When the gas-phase reaction BMe2(OMe) → BHMe2 + HCHO is calculated with PBE0-D3(BJ), the modulus of the imaginary harmonic frequency of the transition structure is 267 cm⁻¹, the interatomic distance between carbon and hydrogen in the transition state, for the bond that breaks is 1.973 Å, the interatomic distance between boron and oxygen in the transition state, for the bond that breaks is 2.079 Å and the forming B-H bond length in the transition state is 1.234 Å.
When the gas-phase reaction PdCp(allyl) + HF → Pd(allyl)F + CpH is calculated with PBE0-D3(BJ), the modulus of the imaginary harmonic frequency of the transition structure is 878 cm⁻¹, the interatomic distance between fluorine and hydrogen in the transition state, for the bond that breaks is 1.182 Å, the interatomic distance between palladium and carbon in the transition state, for the bond that breaks is 3.070 Å, the forming C-H bond length in the transition state is 1.368 Å and the forming Pd-F bond length in the transition state is 2.101 Å.
When the gas-phase reaction MoEt4 → MoHEt3 + C2H4 is calculated with PBE0-D3(BJ), the modulus of the imaginary harmonic frequency of the transition structure is 576 cm⁻¹, the interatomic distance between carbon and hydrogen in the transition state, for the bond that breaks is 1.868 Å, the interatomic distance between molybdenum and carbon in the transition state, for the bond that breaks is 2.352 Å and the forming Mo-H bond length in the transition state is 1.679 Å.
When the gas-phase reaction BCl2(NHiPr) → BCl2(NH2) + propene is calculated with PBE0-D3(BJ), the modulus of the imaginary harmonic frequency of the transition structure is 1646 cm⁻¹, the interatomic distance between carbon and hydrogen in the transition state, for the bond that breaks is 1.260 Å, the interatomic distance between nitrogen and carbon in the transition state, for the bond that breaks is 2.267 Å and the forming N-H bond length in the transition state is 1.567 Å.
When the gas-phase reaction GaEt → GaH + C2H4 is calculated with PBE0-D3(BJ), the modulus of the imaginary harmonic frequency of the transition structure is 510 cm⁻¹, the interatomic distance between carbon and hydrogen in the transition state, for the bond that breaks is 1.880 Å, the interatomic distance between gallium and carbon in the transition state, for the bond that breaks is 2.260 Å and the forming Ga-H bond length in the transition state is 1.699 Å.
When the gas-phase reaction BiH2(OMe) → BiH3 + HCHO is calculated with PBE0-D3(BJ), the modulus of the imaginary harmonic frequency of the transition structure is 878 cm⁻¹, the interatomic distance between carbon and hydrogen in the transition state, for the bond that breaks is 1.315 Å, the interatomic distance between bismuth and oxygen in the transition state, for the bond that breaks is 2.430 Å and the forming Bi-H bond length in the transition state is 1.999 Å.
We ran PBE0-D3(BJ) on the gas-phase reaction SiMe3(NEt2) → SiHMe3 + EtN=CHMe and found that its modulus of the imaginary harmonic frequency of the transition structure is 656 cm⁻¹, its interatomic distance between carbon and hydrogen in the transition state, for the bond that breaks is 2.010 Å, its interatomic distance between silicon and nitrogen in the transition state, for the bond that breaks is 1.893 Å and its forming Si-H bond length in the transition state is 1.734 Å.
When the gas-phase reaction B(nPr)3 → BH(nPr)2 + propene is calculated with ωB97M-V, the modulus of the imaginary harmonic frequency of the transition structure is 220 cm⁻¹, the interatomic distance between carbon and hydrogen in the transition state, for the bond that breaks is 1.857 Å, the interatomic distance between boron and carbon in the transition state, for the bond that breaks is 1.829 Å and the forming B-H bond length in the transition state is 1.232 Å.
When the gas-phase reaction IrHF4 → IrF3 + HF is calculated with PBE0-D3(BJ) (remark: spin-orbit coupling is treated only roughly; a ground state's spin is unsure), the modulus of the imaginary harmonic frequency of the transition structure is 1088 cm⁻¹, the interatomic distance between iridium and hydrogen in the transition state, for the bond that breaks is 1.614 Å, the interatomic distance between iridium and fluorine in the transition state, for the bond that breaks is 1.992 Å and the forming F-H bond length in the transition state is 1.360 Å.
We ran PBE0-D3(BJ) on the gas-phase reaction ReF6 + NH3 → ReF5(NH2) + HF (remark: spin-orbit coupling is treated only roughly) and found that its modulus of the imaginary harmonic frequency of the transition structure is 406 cm⁻¹, its interatomic distance between nitrogen and hydrogen in the transition state, for the bond that breaks is 1.392 Å, its interatomic distance between rhenium and fluorine in the transition state, for the bond that breaks is 2.324 Å, its forming F-H bond length in the transition state is 1.049 Å and its forming Re-N bond length in the transition state is 2.031 Å.
When the gas-phase reaction Ni(acac)2 + H2 → NiH(acac) + Hacac (acac: acetylacetonato) is calculated with PBE0-D3(BJ) (remark: a ground state's spin is unsure), the modulus of the imaginary harmonic frequency of the transition structure is 423 cm⁻¹, the transition-state H-H bond length (bond being broken) is 0.886 Å, the interatomic distance between nickel and oxygen in the transition state, for the bond that breaks is 2.766 Å, the forming O-H bond length in the transition state is 1.470 Å and the forming Ni-H bond length in the transition state is 1.590 Å.
We ran PBE0-D3(BJ) on the gas-phase reaction Zr(vinyl)(NMe2)3 → ZrH(NMe2)3 + C2H2 and found that its modulus of the imaginary harmonic frequency of the transition structure is 338 cm⁻¹, its interatomic distance between carbon and hydrogen in the transition state, for the bond that breaks is 1.906 Å, its interatomic distance between zirconium and carbon in the transition state, for the bond that breaks is 2.540 Å and its forming Zr-H bond length in the transition state is 1.896 Å.
We ran PBE0-D3(BJ) on the gas-phase reaction SiH2(NHtBu)2 + H2O → SiH2(NHtBu)(OH) + tBuNH2 and found that its modulus of the imaginary harmonic frequency of the transition structure is 1030 cm⁻¹, its interatomic distance between oxygen and hydrogen in the transition state, for the bond that breaks is 1.268 Å, its interatomic distance between silicon and nitrogen in the transition state, for the bond that breaks is 1.867 Å, its forming N-H bond length in the transition state is 1.223 Å and its forming Si-O bond length in the transition state is 2.115 Å.
When the gas-phase reaction SiF4 + NH3 → SiF3(NH2) + HF is calculated with PBE0-D3(BJ), the modulus of the imaginary harmonic frequency of the transition structure is 741 cm⁻¹, the interatomic distance between nitrogen and hydrogen in the transition state, for the bond that breaks is 1.279 Å, the interatomic distance between silicon and fluorine in the transition state, for the bond that breaks is 2.072 Å, the forming F-H bond length in the transition state is 1.140 Å and the forming Si-N bond length in the transition state is 1.799 Å.
We ran PBE0-D3(BJ) on the gas-phase reaction TaF5 + NH3 → TaF4(NH2) + HF and found that its modulus of the imaginary harmonic frequency of the transition structure is 81 cm⁻¹, its interatomic distance between nitrogen and hydrogen in the transition state, for the bond that breaks is 1.769 Å, its interatomic distance between tantalum and fluorine in the transition state, for the bond that breaks is 3.002 Å, its forming F-H bond length in the transition state is 0.948 Å and its forming Ta-N bond length in the transition state is 2.001 Å.
We ran PBE0-D3(BJ) on the gas-phase reaction AlH(CH3)F → Al(CH2)F + H2 and found that its magnitude of the imaginary vibrational wavenumber at the saddle point is 576 cm⁻¹, its C-H separation at the saddle point for the dissociating bond is 1.854 Å, its Al-H separation at the saddle point for the dissociating bond is 1.822 Å and its H···H distance in the TS, forming bond is 0.886 Å.
We ran PBE0-D3(BJ) on the gas-phase reaction ZrCp2Me2 + NH3 → ZrCpMe2(NH2) + CpH and found that its modulus of the imaginary harmonic frequency of the transition structure is 765 cm⁻¹, its interatomic distance between nitrogen and hydrogen in the transition state, for the bond that breaks is 1.531 Å, its interatomic distance between zirconium and carbon in the transition state, for the bond that breaks is 3.785 Å, its forming C-H bond length in the transition state is 1.263 Å and its forming Zr-N bond length in the transition state is 2.165 Å.
When the gas-phase reaction MoO2HBr → MoO2 + HBr is calculated with PBE0-D3(BJ), the modulus of the imaginary harmonic frequency of the transition structure is 541 cm⁻¹, the interatomic distance between molybdenum and hydrogen in the transition state, for the bond that breaks is 2.647 Å, the interatomic distance between molybdenum and bromine in the transition state, for the bond that breaks is 2.669 Å and the forming Br-H bond length in the transition state is 1.453 Å.
When the gas-phase reaction Al(C2H5)2(CH3O) → AlH(C2H5)(CH3O) + C2H4 is calculated with PBE0-D3(BJ), the magnitude of the imaginary vibrational wavenumber at the saddle point is 654 cm⁻¹, the C-H separation at the saddle point for the dissociating bond is 1.736 Å, the Al-C separation at the saddle point for the dissociating bond is 2.139 Å and the Al-H bond length in the transition state (forming bond) is 1.678 Å.
We ran PBE0-D3(BJ) on the gas-phase reaction As(OtBu)3 → As(OH)(OtBu)2 + Me2C=CH2 and found that its modulus of the imaginary harmonic frequency of the transition structure is 1303 cm⁻¹, its interatomic distance between carbon and hydrogen in the transition state, for the bond that breaks is 1.241 Å, its interatomic distance between oxygen and carbon in the transition state, for the bond that breaks is 2.239 Å and its forming O-H bond length in the transition state is 1.440 Å.
We ran PBE0-D3(BJ) on the gas-phase reaction SnH3(OEt) → SnH4 + MeCHO and found that its modulus of the imaginary harmonic frequency of the transition structure is 765 cm⁻¹, its interatomic distance between carbon and hydrogen in the transition state, for the bond that breaks is 1.420 Å, its interatomic distance between tin and oxygen in the transition state, for the bond that breaks is 2.346 Å and its forming Sn-H bond length in the transition state is 1.891 Å.
We ran PBE0-D3(BJ) on the gas-phase reaction InMe2(NHEt) → InHMe2 + HN=CHMe and found that its modulus of the imaginary harmonic frequency of the transition structure is 705 cm⁻¹, its interatomic distance between carbon and hydrogen in the transition state, for the bond that breaks is 1.697 Å, its interatomic distance between indium and nitrogen in the transition state, for the bond that breaks is 2.292 Å and its forming In-H bond length in the transition state is 1.903 Å.
We ran PBE0-D3(BJ) on the gas-phase reaction Sn(iPr)(NMe2)3 + H2O → Sn(NMe2)3(OH) + C3H8 and found that its modulus of the imaginary harmonic frequency of the transition structure is 1377 cm⁻¹, its interatomic distance between oxygen and hydrogen in the transition state, for the bond that breaks is 1.251 Å, its interatomic distance between tin and carbon in the transition state, for the bond that breaks is 2.507 Å, its forming C-H bond length in the transition state is 1.370 Å and its forming Sn-O bond length in the transition state is 2.248 Å.
When the gas-phase reaction WO2Br2 + H2 → WO2HBr + HBr is calculated with PBE0-D3(BJ), the modulus of the imaginary harmonic frequency of the transition structure is 192 cm⁻¹, the transition-state H-H bond length (bond being broken) is 1.235 Å, the interatomic distance between tungsten and bromine in the transition state, for the bond that breaks is 2.935 Å, the forming Br-H bond length in the transition state is 1.536 Å and the forming W-H bond length in the transition state is 1.774 Å.
We ran PBE0-D3(BJ) on the gas-phase reaction SiCl3(NiPr2) → SiCl3(NHiPr) + propene and found that its modulus of the imaginary harmonic frequency of the transition structure is 1647 cm⁻¹, its interatomic distance between carbon and hydrogen in the transition state, for the bond that breaks is 1.271 Å, its interatomic distance between nitrogen and carbon in the transition state, for the bond that breaks is 2.281 Å and its forming N-H bond length in the transition state is 1.509 Å.
When the gas-phase reaction SnCl3(NiPr2) → SnHCl3 + iPrN=CMe2 is calculated with PBE0-D3(BJ), the modulus of the imaginary harmonic frequency of the transition structure is 919 cm⁻¹, the interatomic distance between carbon and hydrogen in the transition state, for the bond that breaks is 1.714 Å, the interatomic distance between tin and nitrogen in the transition state, for the bond that breaks is 2.126 Å and the forming Sn-H bond length in the transition state is 1.896 Å.
When the gas-phase reaction BCl2(O2CH) → BHCl2 + CO2 is calculated with PBE0-D3(BJ), the modulus of the imaginary harmonic frequency of the transition structure is 495 cm⁻¹, the interatomic distance between carbon and hydrogen in the transition state, for the bond that breaks is 1.583 Å, the interatomic distance between boron and oxygen in the transition state, for the bond that breaks is 1.611 Å and the forming B-H bond length in the transition state is 1.293 Å.
When the gas-phase reaction NbF5 + H2O → NbF4(OH) + HF is calculated with PBE0-D3(BJ), the modulus of the imaginary harmonic frequency of the transition structure is 492 cm⁻¹, the interatomic distance between oxygen and hydrogen in the transition state, for the bond that breaks is 1.296 Å, the interatomic distance between niobium and fluorine in the transition state, for the bond that breaks is 2.202 Å, the forming F-H bond length in the transition state is 1.084 Å and the forming Nb-O bond length in the transition state is 2.052 Å.
When the gas-phase reaction GeCl4 + NH3 → GeCl3(NH2) + HCl is calculated with PBE0-D3(BJ), the modulus of the imaginary harmonic frequency of the transition structure is 175 cm⁻¹, the interatomic distance between nitrogen and hydrogen in the transition state, for the bond that breaks is 1.144 Å, the interatomic distance between germanium and chlorine in the transition state, for the bond that breaks is 3.019 Å, the forming Cl-H bond length in the transition state is 1.705 Å and the forming Ge-N bond length in the transition state is 1.914 Å.
When the gas-phase reaction TiI4 + H2 → TiHI3 + HI is calculated with PBE0-D3(BJ), the modulus of the imaginary harmonic frequency of the transition structure is 62 cm⁻¹, the transition-state H-H bond length (bond being broken) is 1.388 Å, the interatomic distance between titanium and iodine in the transition state, for the bond that breaks is 3.709 Å, the forming I-H bond length in the transition state is 1.681 Å and the forming Ti-H bond length in the transition state is 1.697 Å.
When the gas-phase reaction InEt2(hmds) + NH3 → InEt2(NH2) + SiMe3(NHSiMe3) (hmds: bis(trimethylsilyl)amido) is calculated with PBE0-D3(BJ), the modulus of the imaginary harmonic frequency of the transition structure is 1249 cm⁻¹, the interatomic distance between nitrogen and hydrogen in the transition state, for the bond that breaks is 1.347 Å, the interatomic distance between indium and nitrogen in the transition state, for the bond that breaks is 2.353 Å, the forming N-H bond length in the transition state is 1.266 Å and the forming In-N bond length in the transition state is 2.200 Å.
When the gas-phase reaction PbEt4 → PbHEt3 + C2H4 is calculated with ωB97M-V, the modulus of the imaginary harmonic frequency of the transition structure is 821 cm⁻¹, the interatomic distance between carbon and hydrogen in the transition state, for the bond that breaks is 1.338 Å, the interatomic distance between lead and carbon in the transition state, for the bond that breaks is 2.854 Å and the forming Pb-H bond length in the transition state is 2.070 Å.